Computed values

formula  system  method  remark  equilibrium defect charge state across the full band gap of GaAs [e]
•As≡Ga3 dangling bond with an added H, near the interface of HfO2 on GaAs(110)  depth 1.1 Å in GaAs, interface 2 = lower (110) GaAs face meeting HfO2  DFT (r2SCAN)  one site in one model; shallow levels aren't counted; a lower structure may be missing  0.00